Calculated properties

formula & space group & system & method & remark & result \\
\hline
In$_4$BN$_4$Sb & No. 160 & at 3 GPa & optPBE-vdW & doubtful & density of states within about 0.2 eV of the Fermi level 0.131 states/eV per atom \\
RhCu & P4mm & - & BLYP & - & formation energy 0.05 eV/atom \\